First-principles data

crystal & symmetry & case & method & remark & result \\
\hline
triclinic Na2Ca3Si6O16 & P-1, #2 & Al at the Si position, on the 2i (0.11, 0.9, 0.86) site & r²SCAN with HSE06 band edges & further charges may be stable & full width at half maximum of the emission band at room temperature for electron capture at charge 0 0.78 eV \\
Sr2Pt(OH)8 & P21/c & (010) surface, ending in H over O, from the bulk band edges & DFT-HSE06 & - & ionization potential (IP) 5.97 eV \\
TmRuGe & Pnma & (101) surface, ending in TmGe over Tm & DFT-r2SCAN & - & surface energy σ 1.30 J/m2 \\
hexagonal intermetallic CaPt2 & P63/mmc, #194 & dilute Cr dopant & DFT-r2SCAN & it replaces Pt & enthalpy of solution at saturation 0.15 eV; ΔV 0.0 Å³ per solute atom; impurity moment μ_imp 3.3 Bohr magnetons \\
MgSeO4 & Pnma & Al on Mg's site, in equilibrium with the phases into which the crystal would decompose & r²SCAN with HSE06 band edges & - & E_f(q = +1, EF = E_VBM) -1.66 eV; E_f(q = -1, EF = E_VBM) 6.18 eV; E_f(q = -2, EF = E_VBM) 10.97 eV; E_f(q = -3, EF = E_VBM) 16.08 eV \\
triclinic hafnium titanate (010) & P-1, #2 & top layer O, then O and Ti & DFT-r2SCAN & - & filled surface-state position with respect to the VB maximum 0.38 eV; isotropic part of the surface stress tensor (positive for tension) 0.6 N/m \\
rhombohedral Cd4SeS3 & R3m, #160 & N at the Se position, at the defect's most favorable μ limit & r²SCAN+rVV10 with HSE06 band edges & further charges may be stable & E_f(q = +1, EF = E_VBM) 3.98 eV; E_f(q = 0, EF = E_VBM) 3.08 eV; E_f(q = -1, EF = E_VBM) 3.62 eV \\
orthorhombic BaP4Te2 & Pnma, #62 & self-trapped electron polaron & r²SCAN+rVV10 & no self-trapped carrier was found & E_trap 0.00 eV \\